crystal	system	theory	remark	result
reaction Al(CH2CHCH2)(N(CH3)2)* → Al(N(CH3)2)* + CH2CHCH2* on Al/Ni-terminated NiAl(110)	-	harmonic transition-state theory on optB88-vdW//rev-vdW-DF2	the same calculation in rev-vdW-DF2 missed its lab check on barriers	log10 of the forward rate constant in s⁻¹ (200 °C) 2.5; log10 of the forward rate constant in s⁻¹ (300 °C) 4.4; log10 of the forward rate constant in s⁻¹ (400 °C) 5.7; log10 of the backward rate constant in s⁻¹ (300 °C, per site at unit coverages) 9.5
H-transfer step from adsorbed SiHF2 to the Mo(321) surface, SiHF2* → SiF2* + H*	-	harmonic transition-state theory on RPBE//rev-vdW-DF2	-	log10 of the forward rate constant in s⁻¹ (200 °C) 12.2; log10 of the forward rate constant in s⁻¹ (300 °C) 12.4; log10 of the forward rate constant in s⁻¹ (400 °C) 12.6; log10 of the backward rate constant in s⁻¹ (300 °C, per site at unit coverages) 9.2
the reaction CH2CC* → CHCC* + H* on Ru(10-11)	-	harmonic transition-state theory on r2SCAN+rVV10//rev-vdW-DF2	the same calculation in rev-vdW-DF2 missed its lab check on barriers	log10 of the forward rate constant in s⁻¹ (200 °C) 9.4; log10 of the forward rate constant in s⁻¹ (300 °C) 10.1; log10 of the forward rate constant in s⁻¹ (400 °C) 10.6; log10 of the backward rate constant in s⁻¹ (300 °C, per site at unit coverages) 6.0
RhCl(CO)2(ads) → Rh(CO)2(ads) + Cl(ads) on Rh(111) at a NH precoverage of 6.0 nm⁻²	surface cell area 1.01 nm²	harmonic transition-state theory on r2SCAN+rVV10//rev-vdW-DF2	the same calculation in rev-vdW-DF2 missed its lab check on clean surfaces' barriers; the layer rearranges into a higher form than its reference, and a lower one may exist; the barrier may be too high, as the path starts above the reactants' lowest state; the saddle has no imaginary mode on a rigid slab; the slab's lower magnetic state isn't used; may be too fast, as any rise to the separated fragments isn't counted	log10 of the forward rate constant in s⁻¹ (200 °C) 5.6; log10 of the forward rate constant in s⁻¹ (300 °C) 7.0; log10 of the forward rate constant in s⁻¹ (400 °C) 8.0
the reaction SiI* + H* → HI* + Si* on Co/Si-terminated CoSi(100)	-	harmonic transition-state theory on RPBE//rev-vdW-DF2	the saddle is mainly another motion than the bond's breaking	log10 of the forward rate constant in s⁻¹ (200 °C, per site at unit coverages) 1.3; log10 of the forward rate constant in s⁻¹ (300 °C, per site at unit coverages) 3.4; log10 of the forward rate constant in s⁻¹ (400 °C, per site at unit coverages) 4.9; log10 of the backward rate constant in s⁻¹ (300 °C, per site at unit coverages) 12.5
H-transfer step from adsorbed BH3 to the W(110) surface, BH3* → BH2* + H*	-	harmonic transition-state theory on optB88-vdW//rev-vdW-DF2	the same calculation in rev-vdW-DF2 missed its lab check on barriers	log10 of the forward rate constant in s⁻¹ (200 °C) 9.8; log10 of the forward rate constant in s⁻¹ (300 °C) 10.5; log10 of the forward rate constant in s⁻¹ (400 °C) 11.0; log10 of the backward rate constant in s⁻¹ (300 °C, per site at unit coverages) 7.7; log10 of the reaction probability per collision from the gas (300 °C) 0.0
decomposition of surface-bound Ir(cyclo-CCHCHCHCH)(CH2CHCHCH2) to adsorbed Ir(CH2CHCHCH2) and adsorbed cyclo-CCHCHCHCH on iridium (211)	-	harmonic transition-state theory on optB88-vdW//rev-vdW-DF2	the same calculation in rev-vdW-DF2 missed its lab check on barriers	log10 of the forward rate constant in s⁻¹ (200 °C) -0.2; log10 of the forward rate constant in s⁻¹ (300 °C) 2.3; log10 of the forward rate constant in s⁻¹ (400 °C) 4.0; log10 of the backward rate constant in s⁻¹ (300 °C, per site at unit coverages) 3.6
the reaction cyclo[CH2CH2CH2CH2CH]* → cyclo[CH2CH2CH2CHCH]* + H* on Si-terminated IrSi(011) (axes b < a < c)	-	harmonic transition-state theory on r2SCAN+rVV10//rev-vdW-DF2	the same calculation in rev-vdW-DF2 missed its lab check on barriers	log10 of the forward rate constant in s⁻¹ (200 °C) 3.4; log10 of the forward rate constant in s⁻¹ (300 °C) 5.1; log10 of the forward rate constant in s⁻¹ (400 °C) 6.2; log10 of the backward rate constant in s⁻¹ (300 °C, per site at unit coverages) 7.1
dissociation of adsorbed Cp into adsorbed cyclo[CCHCHCHCH] and an adsorbed H atom on the Al-terminated RuAl(100) surface	-	harmonic transition-state theory on r2SCAN+rVV10//rev-vdW-DF2	the same calculation in rev-vdW-DF2 missed its lab check on barriers	log10 of the forward rate constant in s⁻¹ (200 °C) -4.1; log10 of the forward rate constant in s⁻¹ (300 °C) -1.3; log10 of the forward rate constant in s⁻¹ (400 °C) 0.7; log10 of the backward rate constant in s⁻¹ (300 °C, per site at unit coverages) 3.4
reaction Al(C2H5)* → Al* + C2H5* on Al-terminated Al3Ta(110)	-	harmonic transition-state theory on rev-vdW-DF2	this method missed its lab check on barriers	log10 of the forward rate constant in s⁻¹ (200 °C) 7.0; log10 of the forward rate constant in s⁻¹ (300 °C) 7.9; log10 of the forward rate constant in s⁻¹ (400 °C) 8.5; log10 of the backward rate constant in s⁻¹ (300 °C, per site at unit coverages) 6.9
reaction Ni(CH3N(CH2)CH2CH2N(CH3)CH3)Cl2* → NiCl2* + CH3N(CH2)CH2CH2N(CH3)CH3* on Ni/Si-terminated NiSi(111)	-	harmonic transition-state theory on r2SCAN+rVV10//rev-vdW-DF2	the same calculation in rev-vdW-DF2 missed its lab check on barriers; the barrier may be far too high, as the path may not begin at the reactant's lowest pose; no saddle, as the path falls straight to the products	log10 of the forward rate constant in s⁻¹ (200 °C) 7.9; log10 of the forward rate constant in s⁻¹ (300 °C) 8.7; log10 of the forward rate constant in s⁻¹ (400 °C) 9.2; log10 of the backward rate constant in s⁻¹ (300 °C, per site at unit coverages) 6.3
the reaction Ti(CH3)2Cp2* + H* → Ti(CH3)Cp2* + CH4* on Si-terminated C54-TiSi2(111)	-	harmonic transition-state theory on RPBE//rev-vdW-DF2	-	log10 of the forward rate constant in s⁻¹ (200 °C, per site at unit coverages) 2.3; log10 of the forward rate constant in s⁻¹ (300 °C, per site at unit coverages) 4.1; log10 of the forward rate constant in s⁻¹ (400 °C, per site at unit coverages) 5.4; log10 of the backward rate constant in s⁻¹ (300 °C, per site at unit coverages) -6.4
the reaction Ta(CH3O)3(NH3)* → Ta(CH3OH)(CH3O)2(NH2)* on N-terminated ε-TaN(10-11)	-	harmonic transition-state theory on rev-vdW-DF2	this method missed its lab check on barriers; the barrier may be too low, as DFT didn't follow the whole path	log10 of the forward rate constant in s⁻¹ (200 °C) 0.9; log10 of the forward rate constant in s⁻¹ (300 °C) 3.2; log10 of the forward rate constant in s⁻¹ (400 °C) 4.8; log10 of the backward rate constant in s⁻¹ (300 °C) 7.7
the reaction CH2C(O)CHC(CH2)O* → CH2C(CH)O* + CH2CO* on Ni(111)	-	harmonic transition-state theory on rev-vdW-DF2	this method missed its lab check on barriers	log10 of the forward rate constant in s⁻¹ (200 °C) 2.4; log10 of the forward rate constant in s⁻¹ (300 °C) 4.4; log10 of the forward rate constant in s⁻¹ (400 °C) 5.8; log10 of the backward rate constant in s⁻¹ (300 °C, per site at unit coverages) 10.1
the reaction CH2C(CH2)NH* → CH2C(CH2)N* + H* on Al-terminated θ-CuAl2(001)	-	harmonic transition-state theory on r2SCAN+rVV10//rev-vdW-DF2	the same calculation in rev-vdW-DF2 missed its lab check on barriers; the surface itself rearranges	log10 of the forward rate constant in s⁻¹ (200 °C) -2.8; log10 of the forward rate constant in s⁻¹ (300 °C) 0.0; log10 of the forward rate constant in s⁻¹ (400 °C) 2.0; log10 of the backward rate constant in s⁻¹ (300 °C, per site at unit coverages) 0.2
dissociation of adsorbed AlH(N(CH3)2) into adsorbed AlH and adsorbed N(CH3)2 on Al/Co-terminated CoAl(110)	-	harmonic transition-state theory on rev-vdW-DF2	this method missed its lab check on barriers	log10 of the forward rate constant in s⁻¹ (200 °C) -1.8; log10 of the forward rate constant in s⁻¹ (300 °C) 0.5; log10 of the forward rate constant in s⁻¹ (400 °C) 2.1; log10 of the backward rate constant in s⁻¹ (300 °C, per site at unit coverages) 8.3